compound	system	method	remark	result
InGaZnO₄ (amorphous, low density, 5.24 g/cm³)	Zn atom (neighbours O at 1.93, 1.93, 1.95 and 2.17 Å; nearest metal Ga at 2.85 Å; 2.53 Å from the defect) at interstitial H (charge +1; as a hydroxyl; nearest metals Ga at 2.5 Å, Zn at 2.5 Å, Zn at 2.9 Å, In at 3.1 Å and In at 3.4 Å)	LAK on r2SCAN geometries	such values missed their lab check; a learned potential made the glass	QCC C_Q for Zn-67 26.4 MHz; electric-field-gradient (EFG) asymmetry η 0.15
amorphous indium gallium zinc oxide with an atomic ratio of In:Ga:Zn = 1:1:2	Zn atom (bonded to 4 O; 3.78 Å from the defect) at an O vacancy holding two H (charge +2; as one H on metal and a hydroxyl; the missing O was bonded to 1 In and 3 Zn; nearest metals Zn at 2.0 Å, Zn at 2.0 Å, In at 2.1 Å, Zn at 2.4 Å and Zn at 3.6 Å)	HSE06 on r2SCAN geometries	such values missed their lab check; a learned potential made the glass	QCC C_Q for Zn-67 -12.8 MHz
indium zinc oxide (amorphous, 1 In per 1 Zn)	Zn atom (bonded to 4 O; 3.23 Å from the defect) at interstitial H (charge +1; as a hydroxyl; nearest metals In at 2.5 Å, In at 2.6 Å, In at 2.9 Å, In at 3.2 Å and Zn at 3.2 Å)	r2SCAN meta-GGA	such values missed their lab check; a learned potential made the glass; includes a lasting rearrangement of the glass	QCC C_Q for Zn-67 -14.7 MHz; electric-field-gradient (EFG) asymmetry η 0.69
amorphous indium gallium zinc oxide with an atomic ratio of In:Ga:Zn = 1:3:6	Zn atom (bonded to 4 O and 1 H; to 4 O without the defect; 1.83 Å from the defect) at an O vacancy holding one H (charge -1; as H on metal; the missing O was bonded to 1 In and 2 Zn; nearest metals Zn at 1.8 Å, In at 2.1 Å, Zn at 2.8 Å, Zn at 2.8 Å and Zn at 3.0 Å)	LAK on r2SCAN geometries	such values missed their lab check; a learned potential made the glass; it may ionize in a larger cell; metals trap two of the electrons, and in HSE06 such forms are almost never as stable as charge +1	QCC C_Q for Zn-67 -10.9 MHz
amorphous indium gallium zinc oxide with an atomic ratio of In:Ga:Zn = 1:1:4	Zn atom (neighbours O at 1.91, 1.99 and 2.06 Å; H at 1.69 Å; nearest metal Zn at 2.89 Å; 1.69 Å from the defect) at an O vacancy holding one H (charge +1; as H on metal; the missing O was bonded to 1 In and 3 Zn; nearest metals Zn at 1.7 Å, Zn at 1.9 Å, In at 2.2 Å, Zn at 2.5 Å and Ga at 3.6 Å)	r2SCAN meta-GGA	such values missed their lab check; a learned potential made the glass	QCC C_Q for Zn-67 35.2 MHz; electric-field-gradient (EFG) asymmetry η 0.27
indium zinc oxide (amorphous, 1 In per 5 Zn)	Zn atom (bonded to 4 O; 2.71 Å from the defect) at interstitial H (charge -1; as a hydroxyl; nearest metals Zn at 2.4 Å, Zn at 2.5 Å, In at 2.6 Å, Zn at 2.7 Å and In at 2.9 Å)	HSE06 on r2SCAN geometries	such values missed their lab check; a learned potential made the glass; it may ionize in a larger cell; metals trap two of the electrons, and in HSE06 such forms are almost never as stable as charge +1	QCC C_Q for Zn-67 28.6 MHz
gallium zinc oxide (amorphous, 1 Ga per 5 Zn)	Zn atom (bonded to 4 O at 1.88 to 2.17 Å), defect-free, quenched sample 1	r2SCAN with semicore states	such values missed their lab check; a learned potential made the glass	QCC C_Q for Zn-67 28.1 MHz
amorphous indium gallium zinc oxide with an atomic ratio of In:Ga:Zn = 1:3:2	Zn atom (bonded to 4 O at 1.98 to 2.12 Å), defect-free, quenched sample 2	HSE06 on r2SCAN geometries	such values missed their lab check; a learned potential made the glass	QCC C_Q for Zn-67 -21.0 MHz
amorphous In-Zn oxide (In:Zn = 1:3)	Zn atom (bonded to 4 O; 3.31 Å from the defect) at interstitial H (charge -1; as a hydroxyl; nearest metals Zn at 2.3 Å, Zn at 2.5 Å, Zn at 2.6 Å, In at 2.7 Å and Zn at 3.0 Å)	LAK on r2SCAN geometries	such values missed their lab check; a learned potential made the glass; it may ionize in a larger cell; metals trap two of the electrons, and in HSE06 such forms are almost never as stable as charge +1	QCC C_Q for Zn-67 22.5 MHz
amorphous In-Ga-Zn oxide (In:Ga:Zn = 1:2:1)	Zn atom (bonded to 5 O at 1.88 to 2.32 Å), defect-free, quenched sample 2	r2SCAN with semicore states	such values missed their lab check; a learned potential made the glass	QCC C_Q for Zn-67 -23.3 MHz
amorphous indium gallium zinc oxide with an atomic ratio of In:Ga:Zn = 5:1:6	Zn atom (bonded to 4 O at 1.89 to 2.12 Å), defect-free, quenched sample 4	LAK on r2SCAN geometries	such values missed their lab check; a learned potential made the glass	QCC C_Q for Zn-67 -29.5 MHz